| compound | symmetry | case | functional | remark | result | observed |
|---|---|---|---|---|---|---|
| Ru2B3 (ruthenium boride) | P63/mmc | (10-10) surface plane | r2SCAN | on (10−10), O next to B, H to B and Ru | barrier to splitting adsorbed H2O in r2SCAN 0.46 eV; transition-state energy for splitting H2O in r2SCAN -0.259 eV | - |
| Ti2CN | P4/mmm | - | r2SCAN | - | formation energy -1.5 eV per atom | - |
| inverse trirutile Mn2TeO6 | P42/mnm | - | r²SCAN+rVV10 | - | shear modulus 76 GPa; Young's modulus 201 GPa | - |
| perovskite ScYO3 | - | nonmagnetic calculation | r²SCAN+U+rVV10 | - | calculated band gap 5.1 eV | ScYO3 (amorphous): band gap = 6.0 eV (film) |
| ordered Hf0.5Zr1.5N | P-3m1 | - | r2SCAN | the magnetic order is undecided | net magnetic moment 0.1 μB per atom | - |
| BaZnC2O6 | R-3 | - | r²SCAN, harmonic | - | lowest optical phonon at Γ (negative if imaginary) by r2SCAN -46 cm⁻¹; highest phonon at Γ without the LO shift by r2SCAN 1413 cm⁻¹; lowest phonon among the waves that double the cell (negative if imaginary) by r2SCAN -38 cm⁻¹; most imaginary phonon (negative, or 0 if there is none) by r2SCAN -46 cm⁻¹; top of the phonon spectrum by r2SCAN 1552 cm⁻¹ | - |
| Sr5P8 | C2/m | - | derived from HSE06, and from the study of doping limits (r²SCAN, against HSE06's band edges) | - | span between the two doping limits 1.97 eV | - |
| Sc2Ti2O7 (scandium titanium oxide) | C2/m | - | r²SCAN+D4 | - | formation energy -3.6 eV per atom | - |
| antifluorite Li2Se | - | - | r²SCAN+rVV10 | - | elongation of the equilibrium shape 1; flatness of the equilibrium shape 1; mean surface energy of the equilibrium shape 0.42 J/m²; formation energy of a 5 nm particle -1.354 eV per atom; sphericity of the equilibrium shape 0.846 | - |
| ordered Ta0.5Nb1.5Se | C2/m | - | r2SCAN | - | net magnetic moment 0.0 μB per atom | - |
| CoO2 (cobalt oxide) | C2/m | (10-1) surface plane, on: cation, u: Co 4 | r²SCAN+U with 4 eV on Co | with the H2O split | adsorption energy of H2O on a metal or metalloid ion -0.93 eV; adsorption energy of CO on a metal or metalloid ion less that of H2O 0.56 eV | - |
| Tl3AsO4 | P63 | - | r2SCAN | - | density 7.26 g/cm³; energy above competing phases -91 meV/atom; cohesive energy 3.75 eV/atom | - |
| ZnMoO4 (zinc molybdenum oxide) | P-1 | - | r²SCAN+U | - | density 4.34 g/cm³; energy above competing phases 7 meV/atom | density = 4.34 g/cm³ |
| WO(SO4)2 | P21/c | - | r2SCAN | - | net magnetic moment 0.0 μB per atom | - |
| Hf4BN2 | Cmcm | neutral N vacancy defect | r2SCAN | - | change of the net moment by a vacancy 0.00 μB | - |
| Ba3SbBO3 | P63/mmc | - | G₀W₀@r²SCAN | - | calculated excess of the least direct gap over the band gap by G0W0, before the exciton 0.04 eV | - |
| Rh-Cu compound Rh13Cu3 | Amm2 | - | r2SCAN | - | net magnetic moment 0.0 μB per atom | - |
| InGa2Te3 (indium gallium telluride) | C2/m | (20-1) surface plane | the study of adsorption in HSE06 (starting from r²SCAN's structures) | - | adsorption energy of CO by HSE06 0.00 eV | - |
| Nb5Te2 (niobium telluride) | I4/mmm | - | rev-vdW-DF2 | - | net magnetic moment 0.0 μB per atom | - |
| SrPd5Sb3 | Cmcm | - | r2SCAN | - | net magnetic moment 0.0 μB per atom | - |
| Gd2Zr2O7 | Fd-3m | - | r²SCAN+rVV10 | with most of the surface rearranged | elongation of the equilibrium shape 1; flatness of the equilibrium shape 1; mean surface energy of the equilibrium shape 1.419 J/m²; formation energy of a 5 nm particle -3.662 eV per atom; sphericity of the equilibrium shape 0.93 | - |
| CdZnGe2As4 | I-4 | - | r²SCAN+rVV10 | - | bulk modulus 68 GPa | - |
| Nb-Ag compound Nb3Ag2 | I4/mmm | - | r²SCAN+rVV10 | - | net magnetic moment 0.0 μB per atom | - |
| NaMg2Si3O9H | P-1 | - | r2SCAN | - | shear modulus 63 GPa; Young's modulus 159 GPa | - |